{"formula": "Hf4Zr2S3", "sg": "P-1, No. 2", "xc": "AM05", "remark": "doubtful: it includes the strain energy of another functional's geometry", "energy of formation [eV/atom]": -1.05}
{"formula": "Pd2In3", "sg": "P-3m1, No. 164", "case": "substitutional iron on the palladium site, 1 of 12 replaced", "xc": "r²SCAN+rVV10", "spin polarisation near the Fermi level [%]": -7.05, "net spin moment of the cell [μB]": 2.363, "largest spin moment on one atom [μB]": 2.546}